DFT results

Within transition-state theory on r2SCAN+rVV10, the reaction O-[C3H9Si]* + Ru(EtCp)2 → O-Ru(EtCp)* + [C3H9Si]EtCp (Ru(EtCp)2 = bis(ethylcyclopentadienyl)ruthenium) at a full inhibitor layer of (dimethylamino)trimethylsilane (bound by SiMe3(NMe2) + H* → SiC3H9* + C2H7N; 3.1 per nm²) on hydroxylated monoclinic HfO2(-111), with 2.3 terminal OH and 2.3 bridging OH per nm² (1.31 nm² cell, gas at 10 Pa) (remark: not checked against measurements; crowded by its periodic images; from a constrained structure, not a true saddle; with estimated vibrations) is found to have a Arrhenius activation energy of the reaction from the adsorbed state (250 °C) of 5.91 eV, a log10 of the prefactor of the reaction from the adsorbed state in s⁻¹ (250 °C) of 13.2 and a log10 of the rate constant of the reaction from the adsorbed state in s⁻¹ (250 °C) of -43.7.
Within rev-vdW-DF2//r2SCAN+rVV10, Mo(CO)6 adsorbed on a full inhibitor layer of 2,2,6,6-tetramethyl-3,5-heptanedione (enol) (bound by Hthd → C11H19O2* + ½ H2; 1.7 per nm²), less one molecule per cell, on pristine TiN(100) (lateral cell area: 1.78 nm²) (remark: not checked against measurements; its electronic state is in doubt) is found to have a molecular adsorption energy (negative if bound) of -1.07 eV.
HfCl4 adsorbed on a full inhibitor layer of phenylphosphonic acid (bound by PhPO3H2 + OH* → PC6H6O3* + H2O; 3.4 per nm²), less one molecule per cell, on amorphous SiO2 surface bearing 4.1 OH groups per nm² (lateral cell area: 1.45 nm²) was studied in transition-state theory on rev-vdW-DF2//r2SCAN+rVV10 (remark: not checked against measurements; one patch of a glass that a learned potential made; the slab has a lower form; with estimated vibrations), where its Arrhenius activation energy of molecular desorption (250 °C) equals 1.66 eV, its log10 of the rate constant of molecular desorption in s⁻¹ (150 °C) equals -1.8, its log10 of the rate constant of molecular desorption in s⁻¹ (250 °C) equals 2.0 and its log10 of the rate constant of molecular desorption in s⁻¹ (350 °C) equals 4.6.
Within transition-state theory on optB88-vdW//r2SCAN+rVV10, RuO4 adsorbed on a full inhibitor layer of 1-hexyne (bound by BuCCH → C6H9* + ½ H2; 6.3 per nm²) on bare Ru(0001) (1.57 nm² cell) (remark: not checked against measurements; its electronic state is in doubt; the adsorbed precursor is ionized, so this holds only at about one per cell; with estimated vibrations) is found to have a Arrhenius activation energy of molecular desorption (250 °C) of 0.76 eV, a log10 of the rate constant of molecular desorption in s⁻¹ (150 °C) of 6.3, a log10 of the rate constant of molecular desorption in s⁻¹ (250 °C) of 8.1 and a log10 of the rate constant of molecular desorption in s⁻¹ (350 °C) of 9.2.
The reaction Hf(NMe2)4 → C8H23HfN4* + H* (by C-H scission; Hf(NMe2)4 = tetrakis(dimethylamido)hafnium) at a full inhibitor layer of tris(dimethylamino)(methyl)silane (bound by SiMe(NMe2)3 → SiC5H15N2* + C2H6N*; 1.3 per nm²), less one molecule per cell, on pristine W(110) (1.48 nm² slab cell, gas phase at 10 Pa) was studied in transition-state theory on rev-vdW-DF2//r2SCAN+rVV10 (remark: not checked against measurements; with estimated vibrations), where its log10 of the net rate per site in s⁻¹, ignoring competing reactions (150 °C) equals 4.1, its log10 of the net rate per site in s⁻¹, ignoring competing reactions (250 °C) equals 4.1 and its log10 of the net rate per site in s⁻¹, ignoring competing reactions (350 °C) equals 4.0.